When CF2/Si0.5Ge0.5(100)-p(2×2), bare surface, buckled dimers (molecularly adsorbed at 0.82 per nm²) is calculated with r2SCAN+rVV10 (remark: one random arrangement of the alloy), the net atoms-in-molecules (Bader) charge on the adsorbate is -0.93 e and the vacuum level shift ΔE_vac due to adsorption is 0.16 eV.
We ran scalar-relativistic r2SCAN on the sodium–tin neutral-atom pair in isolation (lowest electronic state found, unrestricted calculation) and found that its number of excess majority-spin electrons at a distance of 2 Å is 3, its number of excess majority-spin electrons at a distance of 2.2 Å is 3 and its number of excess majority-spin electrons at a distance of 2.4 Å is 3.
When an F atom (bonded to Si) of intact adsorbed SiF4 on clean RuAl(110) surface (θ = 1.00 nm⁻²) is calculated with RPBE ΔSCF on r2SCAN+rVV10 geometries (remark: its lab check passed, but had no case like this; partly dissociated, with a bond stretched by over 18%; at best metastable, as a reacted form is lower), the F 1s binding energy (referenced to the Fermi level, calibrated to one measured line) is 685.49 eV.
When Au in No. 225 is calculated with r2SCAN + Boltzmann transport with electron-phonon scattering (remark: this method missed its lab check on Hall coefficients for a constant mean free path), the initial slope dρ_H/dB of the ordinary Hall resistivity at 295 K (negative if electron-like) is -0.805 ×10⁻¹⁰ m³/C and the Hall mobility limited by electron-phonon scattering at T = 295 K is 29 cm²/(V s).